{"compound": "Sr2Mg2GaSn", "space_group": "Pmc2_1", "method": "PET-OMat-S (machine-learned potential)", "formation energy [eV per atom]": -0.43}
{"compound": "Y4N3", "space_group": "Pm-3m", "system": "O-for-N substitution, 1/24 substitution", "method": "BLYP", "remark": "doubtful: it includes the strain energy of another functional's geometry", "substitution energy [eV]": -2.58}
{"compound": "Ag", "space_group": "Fm-3m", "method": "vdW-DF3-opt1", "remark": "doubtful", "density of states within about 0.4 eV of the Fermi level [states/eV per atom]": 0.292}
{"compound": "β-HgS", "space_group": "F-43m", "system": "Sb substituting for S, 1 in 16", "method": "r2SCAN", "lattice constant a [Å]": 5.963, "mean distance from the doped site to its 4 nearest neighbours [Å]": 2.692, "change in volume per atom [%]": 1.773}